Within PBEsol (partly with r²SCAN force constants) + T-matrix and Boltzmann transport, the H_i defect in 2H-AlN (q = -1, without phonon-carrier scattering, orientational average) (remark: the same calculation in r2SCAN missed its lab check on dopants that give free carriers; the defect's scattering is probably a little low) is found to have a n_defect for a 10% reduction in κL at 300 K of 3.2e+19 cm^-3 and a n_defect for a 50% reduction in κL at 300 K of 4.4e+20 cm^-3. Within r²SCAN + T-matrix and Boltzmann transport, the Pt_C defect in 3C-SiC (q = +2, without phonon-carrier scattering) (remark: this method missed its lab check on dopants that give free carriers; the defect's scattering is probably a little low) is found to have a n_defect for a 10% reduction in κL at 300 K of 2.8e+18 cm^-3 and a n_defect for a 50% reduction in κL at 300 K of 4.1e+19 cm^-3. Within HSE06 (partly with r²SCAN force constants) + T-matrix and Boltzmann transport, the H_N defect in alpha-GaN (charge state 0, off-center H resembling a vacancy-interstitial pair, directional average) (remark: the same calculation in r2SCAN missed its lab check; from a small supercell, whose images affect the defect strongly) is found to have a n_defect for a 10% reduction in κL at 300 K of 3.2e+18 cm^-3 and a n_defect for a 50% reduction in κL at 300 K of 4.5e+19 cm^-3. Within HSE06 (partly with r²SCAN force constants) + T-matrix and Boltzmann transport, the Bi_As defect in cubic GaAs (zero net charge) (remark: the same calculation in r2SCAN missed its lab check) is found to have a n_defect for a 10% reduction in κL at 300 K of 5.8e+18 cm^-3 and a n_defect for a 50% reduction in κL at 300 K of 1.4e+20 cm^-3. The In_Si defect in zinc-blende Ge0.5Si0.5 (ordered cell, defect charge -1, scattering by free carriers not included) was studied in PBEsol (partly with r²SCAN force constants) + T-matrix and Boltzmann transport (remark: the same calculation in r2SCAN missed its lab check on dopants that give free carriers; the real, disordered material conducts heat much less well), where its n_defect for a 10% reduction in κL at 300 K equals 1.3e+18 cm^-3 and its n_defect for a 50% reduction in κL at 300 K equals 5.1e+19 cm^-3. Sb on Si's site in beta-Si3N4 in P63/m (charge -1, Sb relaxed off the site, like an interstitial beside a vacancy, no free-carrier scattering, averaged over directions) was studied in HSE06 (partly with r²SCAN force constants) + T-matrix and Boltzmann transport (remark: the same calculation in r2SCAN missed its lab check on dopants that give free carriers; the defect's scattering is probably a little low; this method makes the pure crystal's conductivity far too high; a defect's relative effect may be much too large), where its n_defect for a 10% reduction in κL at 300 K equals 2.4e+18 cm^-3 and its n_defect for a 50% reduction in κL at 300 K equals 3.4e+19 cm^-3. Within HSE06 (partly with r²SCAN force constants) + T-matrix and Boltzmann transport, the Be_In defect in zinc-blende InAs (q = -1, without phonon-carrier scattering) (remark: the same calculation in r2SCAN missed its lab check on dopants that give free carriers; the defect's scattering is probably a little low) is found to have a n_defect for a 10% reduction in κL at 300 K of 2e+19 cm^-3 and a n_defect for a 50% reduction in κL at 300 K of 2.9e+20 cm^-3. F on P's site in zinc-blende AlP in F-43m (charge +2, F relaxed off the site, no free-carrier scattering) was studied in PBEsol (partly with r²SCAN force constants) + T-matrix and Boltzmann transport (remark: the same calculation in r2SCAN missed its lab check on dopants that give free carriers; the defect's scattering is probably a little low), where its n_defect for a 10% reduction in κL at 300 K equals 4.3e+18 cm^-3 and its n_defect for a 50% reduction in κL at 300 K equals 6.3e+19 cm^-3. Within HSE06 (partly with r²SCAN force constants) + T-matrix and Boltzmann transport, Sr on Mg's site in MgO in Fm-3m (neutral) (remark: the same calculation in r2SCAN missed its lab check) is found to have a n_defect for a 10% reduction in κL at 300 K of 2.1e+19 cm^-3 and a n_defect for a 50% reduction in κL at 300 K of 3.9e+20 cm^-3. Within r²SCAN + T-matrix and Boltzmann transport, the O_i defect in 3C-GaP (q = -2, without phonon-carrier scattering) (remark: this method missed its lab check on dopants that give free carriers; the defect's scattering is probably a little low) is found to have a n_defect for a 10% reduction in κL at 300 K of 3e+18 cm^-3 and a n_defect for a 50% reduction in κL at 300 K of 4.6e+19 cm^-3. The Si_i defect in α-Al2O3 (q = +4, without phonon-carrier scattering, orientational average) was studied in PBEsol (partly with r²SCAN force constants) + T-matrix and Boltzmann transport (remark: the same calculation in r2SCAN missed its lab check on dopants that give free carriers; the defect's scattering is probably a little low), where its n_defect for a 10% reduction in κL at 300 K equals 2.3e+19 cm^-3 and its n_defect for a 50% reduction in κL at 300 K equals 3.8e+20 cm^-3. Within HSE06 (partly with r²SCAN force constants) + T-matrix and Boltzmann transport, the N_As defect in zinc-blende AlAs in F-43m, cubic (zero net charge) (remark: the same calculation in r2SCAN missed its lab check) is found to have a n_defect for a 10% reduction in κL at 300 K of 5.7e+18 cm^-3 and a n_defect for a 50% reduction in κL at 300 K of 8.8e+19 cm^-3. Within HSE06 (partly with r²SCAN force constants) + T-matrix and Boltzmann transport, the Sr_In defect in bixbyite In2O3 in Ia-3, cubic (In(S6) site, q = -1, without phonon-carrier scattering) (remark: the same calculation in r2SCAN missed its lab check on dopants that give free carriers; the defect's scattering is probably a little low) is found to have a n_defect for a 10% reduction in κL at 300 K of 1.5e+20 cm^-3. The Cu_C defect in diamond (C) (charge-neutral, N↑ − N↓ = 3) was studied in PBEsol (partly with r²SCAN force constants) + T-matrix and Boltzmann transport (remark: the same calculation in r2SCAN missed its lab check; leaves out scattering by the defect's spin or reorientation; from a small supercell, whose images affect the defect strongly), where its n_defect for a 10% reduction in κL at 300 K equals 1.6e+18 cm^-3 and its n_defect for a 50% reduction in κL at 300 K equals 2.5e+19 cm^-3. Zr on Hf's site in monoclinic HfO2 in P21/c (neutral, averaged over directions) was studied in PBEsol (partly with r²SCAN force constants) + T-matrix and Boltzmann transport (remark: the same calculation in r2SCAN missed its lab check; the host's anharmonic force constants fit less well than usual), where its n_defect for a 10% reduction in κL at 300 K equals 3.5e+20 cm^-3. Within r²SCAN + T-matrix and Boltzmann transport, the Sb_Zn defect in zinc indium gallium oxide ZnInGaO4 in R3m, rhombohedral (ordered approximant, +1 charged defect, excl. free-carrier scattering, directional avg.) (remark: this method missed its lab check on dopants that give free carriers; the defect's scattering is probably a little low; the real, disordered material conducts heat much less well) is found to have a n_defect for a 10% reduction in κL at 300 K of 3.6e+18 cm^-3 and a n_defect for a 50% reduction in κL at 300 K of 1e+20 cm^-3. The Si_N defect in zinc-blende BN (charge state +2, 3 unpaired electrons, free-carrier scattering neglected) was studied in PBEsol (partly with r²SCAN force constants) + T-matrix and Boltzmann transport (remark: the same calculation in r2SCAN missed its lab check on dopants that give free carriers; the defect's scattering is probably a little low; leaves out scattering by the defect's spin or reorientation; from a small supercell, whose images affect the defect strongly), where its n_defect for a 10% reduction in κL at 300 K equals 4.7e+18 cm^-3 and its n_defect for a 50% reduction in κL at 300 K equals 9e+19 cm^-3. Within r²SCAN + T-matrix and Boltzmann transport, vanadium at a substitutional site in Si-I (charge state -1, 2 unpaired electrons, free-carrier scattering neglected) (remark: this method missed its lab check on dopants that give free carriers; leaves out scattering by the defect's spin or reorientation) is found to have a n_defect for a 10% reduction in κL at 300 K of 5.3e+18 cm^-3 and a n_defect for a 50% reduction in κL at 300 K of 1.1e+20 cm^-3. Within r²SCAN + T-matrix and Boltzmann transport, Sb on As's site in cubic BAs in F-43m (neutral) (remark: this method missed its lab check) is found to have a n_defect for a 10% reduction in κL at 300 K of 9.3e+17 cm^-3 and a n_defect for a 50% reduction in κL at 300 K of 1e+19 cm^-3. Within r²SCAN + T-matrix and Boltzmann transport, the P_O defect in α-Ga2O3 (q = -1, without phonon-carrier scattering, orientational average) (remark: this method missed its lab check on dopants that give free carriers; the defect's scattering is probably a little low) is found to have a n_defect for a 10% reduction in κL at 300 K of 3.2e+19 cm^-3 and a n_defect for a 50% reduction in κL at 300 K of 5.9e+20 cm^-3. Within HSE06 (partly with r²SCAN force constants) + T-matrix and Boltzmann transport, interstitial F in zinc-blende InP in F-43m (charge -1, no free-carrier scattering) (remark: the same calculation in r2SCAN missed its lab check on dopants that give free carriers; the defect's scattering is probably a little low) is found to have a n_defect for a 10% reduction in κL at 300 K of 9.2e+18 cm^-3 and a n_defect for a 50% reduction in κL at 300 K of 1.3e+20 cm^-3. Within r²SCAN + T-matrix and Boltzmann transport, the W_Ge defect in diamond-cubic Ge in Fd-3m, cubic (charge-neutral, N↑ − N↓ = 2) (remark: this method missed its lab check; leaves out scattering by the defect's spin or reorientation) is found to have a n_defect for a 10% reduction in κL at 300 K of 9.4e+18 cm^-3 and a n_defect for a 50% reduction in κL at 300 K of 1.8e+20 cm^-3.